First-principles data

Crystal	Case	Functional	Remark	Log10 of the rate constant of the reaction from the adsorbed state in s⁻¹ (250 °C)
bare Ru(0001) surface	reaction Hf(NEtMe)4 → Hf(NEtMe)3* + NEtMe* (Hf(NEtMe)4 = tetrakis(ethylmethylamido)hafnium) at a full inhibitor layer of bis(dimethylamino)dimethylsilane (bound by SiMe2(NMe2)2 → SiC6H17N2* + ½ H2; 1.9 per nm²), less one molecule per cell,, 1.57 nm² supercell, gas pressure 10 Pa	transition-state theory on rev-vdW-DF2//r²SCAN+rVV10	not checked against measurements; an unconfirmed saddle; with estimated vibrations	-3.1
a-SiO$_{2}$ slab with 4.1 surface OH per nm²	reaction Mo(CO)6 → Mo(CO)5* + CO at a full inhibitor layer of trimethoxy(propyl)silane (bound by Si(nPr)(OMe)3 + H* → SiC5H13O2* + CH4O; 2.8 per nm²), 1.45 nm² supercell, gas pressure 10 Pa	transition-state theory on ωB97M-V//r²SCAN+rVV10	not checked against measurements; from a constrained structure, not a true saddle; one patch of a glass that a learned potential made; the slab has a lower form; with estimated vibrations	-22.6
a-HfO$_{2}$ slab with 6.7 surface OH per nm²	reaction HfCl4 → HfCl3* + Cl* at a full inhibitor layer of 2,2,6,6-tetramethyl-3,5-heptanedione (enol) (bound by Hthd + OH* → C11H19O2* + H2O; 1.7 per nm²), less one molecule per cell,, 1.19 nm² supercell, gas pressure 10 Pa	transition-state theory on HSE06-D3(BJ)//r²SCAN+rVV10	not checked against measurements; one patch of a glass that a learned potential made; with estimated vibrations	7.6
β-Si$_{3}$N$_{4}$(0001) with mixed OH/NH termination (6.0 and 6.0 groups per nm², respectively)	reaction O-H* + Hf(MeCp)2Me(OMe) → O-Hf(MeCp)2Me* + MeOH (Hf(MeCp)2Me(OMe) = methoxo(methyl)bis(methylcyclopentadienyl)hafnium), 1.50 nm² supercell, gas pressure 10 Pa	transition-state theory on ωB97M-V//r²SCAN+rVV10	r2SCAN+rVV10 missed its lab check on sticking probabilities; the slab has a lower form	3.5
a-Al$_{2}$O$_{3}$ slab with 7.2 surface OH per nm²	reaction HfCp2Me2 → Hf(C5H5)2Me* + Me* (HfCp2Me2 = bis(cyclopentadienyl)dimethylhafnium), 1.11 nm² supercell, gas pressure 10 Pa	transition-state theory on optB88-vdW//r²SCAN+rVV10	r2SCAN+rVV10 missed its lab check on sticking probabilities; includes a surface proton's move; one patch of a glass that a learned potential made; other bonds change too; the slab has a lower form; with estimated vibrations	1.3